Simulation summary

Within r²SCAN, with independent particles, Nb₃Ba₂KO₉ (P3̄m1) is found to have an imaginary part of the film's refractive index at 365 nm of 0.04 and a 365 nm refractive index (RI) of the film of 2.08.